Computed values

Task: estimate the HSE06 result for KNaEuNbO5 [P4/nmm].
Answer: phonon mean free path at 50% cumulative lattice thermal conductivity at 300 K (BTE, HSE06) 25.9 nm and fractional four-phonon scattering rate Γ4/Γ_tot of heat-carrying phonons at 300 K from the HSE06 Boltzmann transport equation (BTE) 11.6 %

Task: estimate the PBEsol result for Li3B2C6 [Fmm2].
Answer: formation energy -0.21 eV atom⁻¹

Q: What does r2SCAN give for Hf3ZrO [Cm]?
A: The atomic volume is 18.6 Å3/atom.

Task: estimate the r2SCAN result for ScHf2ZrC3N [R3m].
Answer: atomic volume 12.4 Å3/atom

Task: estimate the r2SCAN result for LiTiNbO5 [Cmc2_1].
Answer: static dielectric constant ε0 24.2

Q: What does r2SCAN give for Ba4ZrSb4 [P-1] (temperature: 300)?
A: The phonon thermal conductivity along the c axis at 300 K from r2SCAN Boltzmann transport calculations is 0.38 W/(m K).

Q: What does r²SCANh give for YAu8Sc7S16 [Pm]?
A: The calculated Eg (with SOC) is 2.34 eV, the D_calc is 6.10 g/cm^3 and the E_hull (compound itself excluded from the hull) is 67 meV atom⁻¹.

Q: What does HSE06 give for LiSiC [P-3m1]?
A: The atomic volume is 12.3 Å3/atom.

Task: estimate the r2SCAN result for MgSe2 [Pnnm].
Answer: magnetic moment 0.00 μB/atom

Q: What does r²SCAN+rVV10 with the gap of HSE06, with independent particles give for antimony(III) oxychloride [P4/nmm]?
A: The film extinction coefficient at 193 nm is 2.07 and the Re(ñ) of the film at 193 nm is 2.85.

Q: What does r2SCAN give for Sr2MgSbO6 [Fm-3m]?
A: The r.m.s. velocity on the Fermi surface is 2.20 10⁵ m/s, the ωp,a is 1.94 eV, the plasma frequency along the b axis is 1.94 eV and the plasma frequency ωp along c is 1.94 eV.

Task: estimate the r2SCAN result for the (101) surface of palladium monohydride [Pbam].
Answer: γ_surf 0.94 J/m²